First-principles data

compound & case & method & remark & Arrhenius activation energy of the reaction from the adsorbed state at 250 °C [eV] & log10 of the surface reaction rate constant relative to the adsorbed state, k in s⁻¹, T = 250 °C & log10(k_−1/s⁻¹) for the reverse step at 250 °C & log10 of the reaction probability at 250 °C \\
\hline
amorphous SiO2 with 4.1×10¹⁴ OH/cm² & reaction O-H* + HfCl4 → O-HfCl3* + HCl at a full inhibitor layer of (3-aminopropyl)triethoxysilane (bound by APTES + H* → SiC7H18NO2* + C2H6O; 1.4 per nm²), less one molecule per cell,, lateral cell area 1.45 nm², under 10 Pa of gas & transition-state theory on rev-vdW-DF2//r2SCAN+rVV10 & not checked against measurements; one patch of a glass that a learned potential made; the slab has a lower form; with estimated vibrations & 0.76 & 5.8 & 12.5 & 0.0 \\